Simulation summary

| Formula | Symmetry | Functional | Volume [Å³/atom] |
|---|---|---|---|
| SnSi3 | Pmmn | HSE06 | 23.3 |